With HSE06 hybrid DFT, we obtain for TiZnO3 [Cmc2_1] (remark: doubtful: it includes the strain energy of another functional's geometry) a relative energy E_rel (reference: R-3 structure) of 62.10 meV atom⁻¹.
With GGA-PBEsol, we obtain for Sr2LaNbO6 [Fm-3m] a relative energy E_rel (reference: R-3 structure) of 133.0 meV atom⁻¹.
Calculations on KTaF6 [Fm-3m] with DFT-LDA yield a relative energy E_rel (reference: R-3 structure) of 0.00 meV atom⁻¹.
Calculations on LiNbO3-type ZnGeO3 [R3c] with PET-OMAD-S (machine-learned potential) yield a relative energy E_rel (reference: R-3 structure) of 59.71 meV atom⁻¹.
Calculations on MgGeO3 [P2_1/m] with DFT-LDA (remark: doubtful: it includes the strain energy of another functional's geometry) yield a relative energy E_rel (reference: R-3 structure) of 117.5 meV atom⁻¹.